Simulation summary

[r2SCAN+rVV10] amorphous SiO2 surface model (OH coverage = 4.1 nm⁻²), band of the bend of OH bonded to Si (mixed with the motion of the slab's own bonds; the 3rd highest in wavenumber of 3 such; one mode per cell) at the reacting site before the step O-H* + SiMe3(NMe2) → O-SiMe2(NMe2)* + CH4, slab model with a cell area of 1.5 nm² (remark: not checked against measurements; one small patch, and a learned potential made the glass; less sure, as it couples to atoms that were held): infrared intensity (per cell, field normal to the surface) = 14 km/mol
[rev-vdW-DF2] Si (001) (2×1 phase, Cl-capped elsewhere), band of the bend of SiH bonded to two Cl and Si (the higher in wavenumber of 2 such; one mode per cell) at the reacting site after the step SiHCl3(g) → SiHCl2* + Cl* (at the two atoms of one dimer (bare Si and bare Si)), slab model with a cell area of 2.4 nm² (remark: not checked against measurements; the product may have lower forms): infrared intensity (per cell, field normal to the surface) = 2.4 km/mol
[rev-vdW-DF2] (0001) face of beta-Si3N4 carrying 6.0 NH2 sites and 6.0 NH sites per nm², band of the Si-N stretch of NH2 bonded to Si (2 modes per cell) at the reacting site after the step N-H* + HfCp(NMe2)3 → N-Hf(C5H5)(NMe2)2* + HNMe2, slab model with a cell area of 1.5 nm² (remark: not checked against measurements; the product may have lower forms): infrared intensity (per cell, field normal to the surface) = 2.1 km/mol